Simulation summary

According to r²SCAN, Ca2ZnP2 [Cmc21] (T = 300 K) has a phonon frequency below which 50% of the heat is carried for a grain size of 100 nm of 70 1/cm and a phonon frequency below which 90% of the heat is carried for a grain size of 100 nm of 200 1/cm.